First-principles data

SiBAsO$_6$ (100) surface in P2$_1$, monoclinic, against: CdTe
functional: band alignment (HSE06, as a correction to r2SCAN+rVV10)
barrier for electrons from CdTe by HSE06 at the most stable face: -0.15 eV
barrier for holes from CdTe by HSE06 at the most stable face: 5.33 eV
limiting barrier from CdTe by HSE06: -0.15 eV

NaBiTiO4 in P21/c, (100) surface, against: CdTe
functional: band alignment (HSE06, as a correction to r2SCAN+rVV10)
barrier for electrons from CdTe by HSE06 at the most stable face: 2.52 eV
barrier for holes from CdTe by HSE06 at the most stable face: -0.15 eV
limiting barrier from CdTe by HSE06: -0.15 eV

Mg$_4$MnO$_5$ (310) surface in I4/m, tetragonal, against: CdTe
functional: band alignment (HSE06, as a correction to r2SCAN+rVV10)
barrier for electrons from CdTe by HSE06 at the most stable face: 4.19 eV
barrier for holes from CdTe by HSE06 at the most stable face: -1.66 eV
limiting barrier from CdTe by HSE06: -1.66 eV

CaMg$_2$Mn$_2$(CN$_2$)$_5$ (51$\bar{1}$) surface in C2/m, monoclinic, against: CdTe
functional: band alignment (HSE06, as a correction to r2SCAN+rVV10)
barrier for electrons from CdTe by HSE06 at the most stable face: 2.87 eV
barrier for holes from CdTe by HSE06 at the most stable face: -0.59 eV
limiting barrier from CdTe by HSE06: -0.59 eV

Na$_2$Bi$_2$HfTi$_2$O$_{10}$ (100) surface in P2$_1$/c, monoclinic, against: CdTe
functional: band alignment (HSE06, as a correction to r2SCAN+rVV10)
barrier for electrons from CdTe by HSE06 at the most stable face: 2.49 eV
barrier for holes from CdTe by HSE06 at the most stable face: -0.21 eV
limiting barrier from CdTe by HSE06: -0.21 eV